compound  symmetry  functional  R at λ = 450 nm [%]  R at λ = 550 nm [%]  R at λ = 633 nm [%]  R at λ = 650 nm [%]
Zr3GaO  Cmcm  r2SCAN  48  50  47  47
Zr2RuZn  P4/mmm  r2SCAN  50  56  56  57
HfVN  P4/nmm  r2SCAN  44  40  41  41
VCrCo  P4/nmm  r2SCAN  59  60  58  58
YAu2In3  Pmc21  r2SCAN  67  68  68  68
In9Ga2Sn  P4/mmm  r2SCAN  89  89  89  89
Y3Mg3PtCuZn  P-6  r2SCAN  56  63  63  63
CuGaAl2  P4/mmm  r2SCAN  84  83  83  83
YAu6Ga  C2/m  r2SCAN  57  65  70  70
DyCuSb2  P4/nmm  r2SCAN  47  48  49  49
ThNi2Si2  I4/mmm  r2SCAN  46  48  47  46
Sr2CaAuN  P4/mmm  r2SCAN+rVV10  26  17  21  21